Formula  Symmetry  Case  Theory  Remark  Result
anatase TiO<sub>2</sub>  -  Er<sub>Ti</sub> defect  r2SCAN meta-GGA  this charge state isn't settled  Q<sub>Bader</sub>(Er), q = +3 2.22 e; Q<sub>Bader</sub>(Er), q = +1 2.20 e
the gas-phase ligand exchange Ni(CH2CHCH2)Cp + AlH3 → NiHCp + AlH2(CH2CHCH2)  -  -  PBE0-D3(BJ)//ωB97X-D3(BJ)  not checked against measurements; part of the path wasn't followed, so the barrier may be higher  H(TS) − H(separated reactants) at 298 K for triplet step 1 of 2 -64.3 kJ/mol
solid Mo  Im-3m  etch reaction Mo(s) + 2 HCOOH(g) → Mo(HCOO)2(g) + H2(g)  rev-vdW-DF2//r²SCAN+rVV10  only r2SCAN+rVV10 has a lab check's verdict  overall reaction energy per atom removed 2.78 eV
tungstenite (WS<sub>2</sub>)  No. 194  Ge<sub>S</sub> defect  DD-RSH-CAM  -  (-1/0) level relative to the valence band maximum 0.26 eV; (-1/0) level's depth below the conduction band minimum 1.36 eV; (-2/-1) level relative to the valence band maximum 1.02 eV; (-2/-1) level's depth below the conduction band minimum 0.59 eV
gas-phase reaction SiH(NMe2)3 + HF → SiF(NMe2)3 + H2  -  -  r²SCAN-D4//PBE0-D3(BJ)  -  reaction enthalpy at 298 K -161.3 kJ/mol
monoclinic ZrO<sub>2</sub>  No. 14  Va<sub>O</sub>-F<sub>O</sub>, lowest-energy configuration for each charge state  r2SCAN meta-GGA  one charge would lose its carrier to a band; not checked against measurements  (-1/0) level relative to the valence band maximum 4.22 eV; pressure coefficient of ε(0/-1) − E<sub>V</sub> 12 meV/GPa; pressure derivative of the (0/-1) level depth below the conduction-band minimum -11 meV/GPa
gaseous Rh(acac)3  -  acac: acetylacetonato  PBE0-D3(BJ)  -  Rh-O bond length (central atom to ligand) 1.991 angstrom; partial charge on the central Rh from IAO population analysis 1.23 e; Bader partial charge on the Rh centre 1.53 e
the first intermediate in the aqueous cleavage of the Si-O bond of Si(OSiH3)F2-OSiH3 (a cluster model of SiO2) by F⁻  -  3 further explicit waters, etchant at 1 mol/L, associative path; at this point: adduct  B3LYP-D4/C-PCM  -  length of the Si–O bond to the leaving group 1.670 angstrom
Si<sub>2</sub>ON<sub>2</sub>  No. 36  Ru<sub>Si</sub> defect, growth conditions chosen to minimise the dopant's formation energy, chemical potentials of 0 eV (Ru) and -1.69 eV (Si) referenced to the elements  r²SCAN with HSE06 band edges  not converged with the cell's size; an unsure finite-size correction; not checked against measurements  formation energy in the -3 charge state with the Fermi level at the valence band maximum 19.36 eV; formation energy in the -4 charge state with the Fermi level at the valence band maximum 25.72 eV
the gas-phase dissociative ionization e⁻ + Ru(MeCp)H → Ru(MeCp) + H⁺ + 2 e⁻  -  -  ωB97M-V//ωB97X-D3(BJ)  not checked against measurements  thermochemical threshold at 0 K 16.66 eV
3C-SiC (F-43m) containing 1.8×10²¹ cm⁻³ of substitutional Te_Si (3.7% of the Si sublattice)  -  neutral impurities periodically arranged on sites of -43m symmetry, undoped crystal's r2SCAN cell dimensions, no spin-orbit interaction  r2SCAN meta-GGA  the same calculation in HSE06 missed its lab check; another form is close in energy, and other methods may prefer it  electron Drude effective mass 0.460 m_0; bare plasma energy 3.28 eV
amorphous InGaO_x (In/Ga = 3/1)  -  O atom (bonded to 3 In at 2.04 to 2.07 Å), non-defective cell, melt-quench realization 3  LAK on r²SCAN geometries  such values missed their lab check; a learned potential made the glass  C_Q (e²qQ/h) of ¹⁷O 5.34 MHz
a shorted capacitor of polar (Pca21) HfO2 (111) between Ru(0001) electrodes  -  6 cation planes thick, hcp Ru strained to fit the film, abrupt single-domain model, polarization counted from cubic fluorite, polarized from bottom to top, with one O vacancy in the outermost layer at the top interface, one per 45 Å², neutral cell  r²SCAN+rVV10  not checked against measurements  vacancy formation energy E<sub>f</sub> (O<sub>2</sub> reference at 0 K, no correction) 4.19 eV; net electrons gained by the bottom electrode's host atoms from the defect (QTAIM) -0.01; number of electrons donated by the defect to the top electrode's own atoms (Bader analysis) 0.87
amorphous Zn2SiO4  -  reaction Zn-O + H2O → Zn-OH + H-O of one molecule with one Zn-O bond, at one 1.9 Å bond picked as typical, with the attacked Zn bonded to 4 O, and the leaving O to 1 Si and 2 Zn at angles of 113° and 119° to the bond  r²SCAN+rVV10  barely checked against measurements; a learned potential made the glass; other bonds change too; probably about 0.2 eV too low, to judge by coupled cluster on molecules; the search is unsure in glasses with a metal; includes the molecule's move from another atom, where it may react more easily; the attacked bond doesn't fully break; a higher saddle may lie on the way  activation barrier ΔE‡ referenced to the molecule's most stable precursor state at the bond 1.25 eV
Re<sub>2</sub>C  No. 194  -  r2SCAN meta-GGA  not checked against measurements  a-axis Drude plasma energy squared 26.0 eV²; squared Drude plasma frequency (ħω_p)² along c 63.2 eV²
CH<sub>3</sub>C* on Ni/Si-terminated NiSi(111)  -  1.16 nm² of surface per periodic cell  r²SCAN+rVV10//rev-vdW-DF2  not checked against measurements; may be too high, as it was run without spin  average formation energy per adsorbate with respect to CH<sub>4</sub> and H<sub>2</sub> gases, 0.9 adsorbates/nm² 1.65 eV; average formation energy per adsorbate with respect to CH<sub>4</sub> and H<sub>2</sub> gases, 3.5 adsorbates/nm² 1.80 eV; average formation energy per adsorbate with respect to CH<sub>4</sub> and H<sub>2</sub> gases, 5.2 adsorbates/nm² 1.81 eV
α-Ga2O3  R-3c  Ge on Ga's site, charge +1  HSE06 (partly with r²SCAN force constants) + T-matrix  not checked against measurements; the defect's scattering is probably a little low; a weak resonance can come from the cell's size  frequency of resonant phonon scattering 3.5 THz
Si(100)-(2×1):Cl with one Cl on each dimer atom  -  etch step (*Ge)SiCl3 + Cl(g) → *Ge• + SiCl4(g) (Cl• breaking the last Si-Ge back bond, from the Si side; once the site has reacted with 2 Cl2; Ge in place of three of the site's Si neighbours), simulation cell with a 1.18 nm² cross-section parallel to the surface  RPBE//r²SCAN+rVV10  not checked against measurements; includes the strain of a crowded layer; without the halogen atom's spin-orbit coupling  adsorption energy of the reactant in the initial state, negative when bound -0.16 eV
amorphous InZnO_x (In/Zn = 5/1)  -  O atom (of a hydroxyl; neighbours In at 2.13 Å (which has 6 O), In at 2.42 Å (5 O), In at 2.50 Å (6 O), In at 2.62 Å (5 O); H at 1.014 Å; 1.01 Å from the defect) at interstitial H (charge -1; as a hydroxyl; nearest metals In at 2.5 Å, In at 2.6 Å, In at 2.6 Å, In at 2.7 Å and In at 3.0 Å)  r2SCAN meta-GGA  not checked against measurements; a learned potential made the glass; it may ionize in a larger cell; metals trap two of the electrons, and in HSE06 such forms are almost never as stable as charge +1; includes a lasting rearrangement of the glass; without the cell's charged background, about 0.2 eV higher per unit of positive charge; with the core hole its sign may differ  initial-state O 1s binding energy relative to the average for oxygen in the defect-free film -0.04 eV; change in the atom's initial-state O 1s binding energy on introducing the defect 0.06 eV
amorphous In-Zn oxide (In:Zn = 1:5)  -  hydroxyl's O at interstitial H (charge +1)  r²SCAN ΔSCF  a learned potential made the glass; most sites include a lasting rearrangement of the glass  site-to-site variation (1σ) in the O 1s core-level shift across 8 sites 0.41 eV
β-Si3N4  P63/m  Al on Si's site next to interstitial O, charge +1, spin 1, about C1 symmetry, nucleus: Si with 4 N at 1.72 to 1.74 Å, 3.49 Å from the atom with the most spin  DD-PBE0 on HSE06 geometries  the isotropic part lacks core polarization  A<sub>iso</sub>(²⁹Si) 10.7 MHz; anisotropic ²⁹Si hyperfine constant b (A∥ = a + 2b) 0.20 MHz
aqueous cleavage of the Si-H bond of Si-H on the dimer of a nine-atom cage cut from Si(100) and capped with H (a cluster model of silicon) by HF  -  adduct-free direct pathway, 1 M etchant, 3 added explicit waters  ωB97M-V/SMD//B3LYP-D4  this method missed its lab check  gas-phase electronic contribution to ΔG‡ at 25 °C 98.7 kJ/mol; implicit solvation term in ΔG‡ (25 °C) -15.6 kJ/mol; ZPE correction to the activation free energy at 25 °C -8.7 kJ/mol; thermal enthalpy component of the free energy barrier at 25 °C 3.6 kJ/mol; activation entropy term −TΔS‡ at 25 °C 44.2 kJ/mol
amorphous In-Ga-Zn oxide (In:Ga:Zn = 1:4:1)  -  O atom (bonded to 1 In, 2 Ga and 1 Zn; to 1 In and 2 Ga without the defect; 3.51 Å from the defect) at interstitial H (charge -1; as a hydroxyl; nearest metals Ga at 2.4 Å, Ga at 2.5 Å, In at 2.6 Å, Ga at 2.7 Å and In at 2.9 Å)  r2SCAN meta-GGA  not checked against measurements; a learned potential made the glass; metals trap two of the electrons, and in HSE06 such forms are almost never as stable as charge +1; includes a lasting rearrangement of the glass; without the cell's charged background, about 0.2 eV higher per unit of positive charge; with the core hole its sign may differ  initial-state O 1s binding energy relative to the average for oxygen in the defect-free film -0.70 eV; change in the atom's initial-state O 1s binding energy on introducing the defect -0.16 eV
amorphous HfO2 with 6.7 OH per nm²  -  tetrakis(tert-butoxo)hafnium adsorbed on a full inhibitor layer of butylphosphonic acid (bound by BuPO3H2 + OH* → PC4H10O3* + H2O; 3.3 per nm²), less one molecule per cell,, 1.19 nm² cell  optB88-vdW//r²SCAN+rVV10  not checked against measurements; crowded by its periodic images; one patch of a glass that a learned potential made  energy change on adsorption of the intact molecule (negative if bound) -1.69 eV
amorphous In-Ga-Zn oxide (In:Ga:Zn = 3:1:2)  -  Zn atom (bonded to 4 O; 3.58 Å from the defect) at an O vacancy holding one H (charge -1; as H on metal; the missing O was bonded to 3 In and 1 Zn; nearest metals Zn at 1.7 Å, In at 2.1 Å, In at 2.4 Å, In at 2.5 Å and In at 3.5 Å)  r2SCAN meta-GGA  such values missed their lab check; a learned potential made the glass; it may ionize in a larger cell; metals trap two of the electrons, and in HSE06 such forms are almost never as stable as charge +1  ⁶⁷Zn quadrupolar coupling constant C_Q -26.0 MHz; asymmetry parameter η of the electric field gradient tensor 0.62
gas-phase dissociative ionization e⁻ + MoOCl(NEt2) → MoOCl + NEt2⁺ (rearranged) + 2 e⁻  -  -  PBE0-D3(BJ)//ωB97X-D3(BJ)  not checked against measurements; a ground state's spin is unsure  thermochemical threshold at 0 K 8.47 eV
bare ruthenium(0001)  -  reaction Ru(chd)(CO)3 → Ru(chd)(CO)2* + CO* (Ru(chd)(CO)3 = tricarbonyl(1,3-cyclohexadiene)ruthenium) at a full inhibitor layer of butylphosphonic acid (bound by BuPO3H2 → PC4H10O3* + ½ H2; 5.7 per nm²), cell footprint 1.57 nm²  optB88-vdW//r²SCAN+rVV10  not checked against measurements; a surface atom is drawn up, over an unknown barrier; other bonds change too; the reference layer relaxed to a lower form; the top may be a constrained point on the way into the layer  ΔE<sub>TS</sub> (vs. separated reactants) 5.42 eV; change in transition-state energy due to the inhibitor (inhibited − uninhibited, most favorable site on each) 8.65 eV
amorphous HfO2 between TiN(001) electrodes with 5.2 more O per nm²  -  O atom (bonded to 1 Al at 1.90 Å, 1 Ti at 1.92 Å and 1 Hf at 2.09 Å; bonded to the added Al; 1.5 Å into the amorphous HfO2 from the electrode's outer plane) at Al on N's site (0.7 Å outside the electrode's outer plane) in a stack  r²SCAN ΔSCF  atoms' shifts narrowly missed their lab check; one small model of the interface; the stack has a lower, rebuilt form; includes a wider rearrangement of the stack; atoms move off their sites; the oxide's binding energies are probably too high  O 1s core-level binding energy referenced to E<sub>F</sub> and calibrated against one experimental peak 530.22 eV
transformation of H<sub>2</sub>O<sub>2</sub> plus SiH<sub>2</sub>(OH)(SiH<sub>2</sub>SiH<sub>3</sub>) into H<sub>2</sub>O plus SiH<sub>2</sub>(OH)(OSiH<sub>2</sub>SiH<sub>3</sub>) under aqueous conditions  -  un-ionized molecules at 1 M in pure water, without explicit solvation  DLPNO-CCSD(T)/CBS//B3LYP-D4 plus ωB97M-V/SMD solvation  checked against only a few measurements  Gibbs free energy of reaction at 25 °C -532.3 kJ/mol
gaseous Zn(C2H5)F  -  partial pressure 10 Pa in 100 Pa of N<sub>2</sub>  unimolecular rate theory on CCSD(T)//PBE0-D3(BJ)  the same calculation in ωB97M-V missed its lab check on main-group rates  log10(k<sub>tot</sub>/s⁻¹) for one-step unimolecular decomposition at 100 °C -19.4; log10(k<sub>tot</sub>/s⁻¹) for one-step unimolecular decomposition at 200 °C -12.6; log10(k<sub>tot</sub>/s⁻¹) for one-step unimolecular decomposition at 300 °C -8.1; log10(k<sub>tot</sub>/s⁻¹) for one-step unimolecular decomposition at 400 °C -4.9; decomposition temperature at a total one-step unimolecular rate of 0.01 s⁻¹ 525 °C
H_i at the (131) twin in C54 TiSi<sub>2</sub>  -  Γ = 1/0.73 atoms/nm², orthorhombic axes labelled so that a < b < c  r2SCAN meta-GGA  not checked against measurements  minimum segregation energy over all sites, referenced to an interstitial site in bulk TiSi<sub>2</sub> (negative = attractive) -0.27 eV
low-density a-InGaZnO<sub>4</sub> (ρ = 4.75 g/cm³)  -  In atom (bonded to 5 O; 3.70 Å from the defect) at an O vacancy holding one H (charge -1; as H on metal; the missing O was bonded to 1 In, 1 Ga and 1 Zn; nearest metals In at 1.7 Å, Zn at 1.8 Å, Ga at 2.3 Å, In at 3.7 Å and In at 4.2 Å)  LAK on r²SCAN geometries  such values missed their lab check, which had only other elements; a learned potential made the glass; metals trap two of the electrons, and in HSE06 such forms are almost never as stable as charge +1; the sign means little, as η is near 1  ¹¹⁵In C_Q -206 MHz